Computed values

DFT-r2SCAN gives GaAl6P3As4 (R3m) an a of 3.952 Å, a cell length c of 67.78 Å, a volumetric mass density of 3.392 g/cc and a mean distance to the closest neighbouring atom of 2.403 Å.
DFT-PBEsol gives BaLa2ZnO5 (I4/mcm) a mean high-frequency relative permittivity of 4.904, a directionally averaged long-wavelength refractive index of 2.215 and an optical birefringence (extraordinary minus ordinary) of -0.029.
PET-MAD-S 1.6 (machine-learned potential) gives Mo2NbTaC3 (R3m) (remark: without LO-TO splitting) a maximum zone-center phonon frequency (no LO-TO splitting) of 690 cm⁻¹.
DFT-PBEsol predicts that GaAgZr (P-6m2) has an electronic density of states near the Fermi level (within about 0.2 eV) of 0.679 states/eV per atom, an average Fermi velocity of 3.819 10⁵ m/s, a Hill shear modulus of 62.44 GPa, an aggregate Young's modulus Y (VRH) of 160.4 GPa, an elastic tensor component C11 of 231.1 GPa and an elastic tensor component C12 of 87.20 GPa.